Calculations on the (11-20) facet of Ga3PAsSb (P3m1, #156) (thickness t = 6.1 Å) with DFT-PBE yield an IP of 4.98 eV. With DFT (LDA), we obtain for As substituting for Se in a sheet of Al2SeS (1 in 9) an IP of 5.66 eV. With DFT-PBE, we obtain for a two-dimensional structure of Sn2SO (remark: doubtful) an IP of 5.09 eV. Calculations on the (10-10) facet of intermetallic Na2MgSn (P63/mmc, #194) (thickness t = 4.3 Å) with DFT-PBE yield an IP of 2.34 eV. Calculations on a sheet of AlN with PBE+D3 yield an IP of 5.45 eV. Calculations on the (001) facet of α-tellurium dioxide (thickness t = 7.4 Å) with DFT-HSE06 yield an IP of 6.96 eV. With DFT (LDA), we obtain for the (100) facet of Si2CGe (Pmn21, #31) (thickness t = 3.4 Å) an IP of 5.08 eV. With DFT-PBE, we obtain for the (11-20) surface of HgZnSe2 (R3m) (4.2 Å film) an IP of 5.67 eV. With DFT (LDA), we obtain for the (11-20) surface of CaGaAl2As (P3m1) (8.5 Å film) an IP of 3.94 eV. With DFT-PBE, we obtain for the (100) facet of ordered In0.5Ga0.5N (Pmn21, #31) (thickness t = 10.2 Å) an IP of 5.45 eV. With DFT-PBEsol, we obtain for the (11-20) facet of PbZnS2 (lead zinc sulfide) (R3m, #160) (thickness t = 7.8 Å) an IP of 5.23 eV. With HSE06@PBE, we obtain for a (001) slab of SiO2 (silica) (thickness ≈ 9 Å) an IP of 9.48 eV. With HSE06@PBE, we obtain for a two-dimensional structure of ordered Sn0.5Ge0.5S (P21/m, #11) (2L) an IP of 4.92 eV. With revTPSS, we obtain for the (11-20) facet of ordered ZnS0.5Te0.5 (R3m, #160) (thickness t = 6.1 Å) an IP of 5.53 eV. Calculations on the (100) surface of Cd2Hg3Se2Te3 (Imm2) (9.0 Å film) with DFT-PBE yield an IP of 5.02 eV. Calculations on the (11-20) facet of GeSiCSn (P3m1, #156) (thickness t = 7.5 Å) with DFT (LDA) yield an IP of 4.79 eV. With DFT-PBE, we obtain for the (110) surface of MgZn2O3 (Cmc21) (9.7 Å film) an IP of 5.70 eV. Calculations on the (100) surface of β-Ga2O3 (C2/m) (17.9 Å film) with PBEsol+D3 yield an IP of 7.01 eV. With PBE+D3(BJ), we obtain for the (11-20) surface of HgZnSeTe (R3m) (8.8 Å film) an IP of 5.29 eV. Calculations on a neutral W vacancy (next to 5 S and 1 Se) in a sheet of W2MoS5Se (27-atom cell) with DFT-r2SCAN (remark: doubtful) yield an IP of 5.75 eV. Calculations on a sheet of PbSiCS (R3m) (2 layers) with PBE+D3(BJ) (remark: doubtful) yield an IP of 4.29 eV. With DFT-PBEsol, we obtain for the (100) facet of TaPO5 (P4/nmm, #129) (thickness t = 16.2 Å) an IP of 7.66 eV. With DFT-PBEsol, we obtain for the (11-20) facet of MgSiO3 (magnesium metasilicate) (R3c, #161) (thickness t = 4.9 Å) an IP of 6.43 eV. With vdW-DF, we obtain for a sheet of Hf2TiS3Se3 (Cm) (1 layer) an IP of 5.87 eV.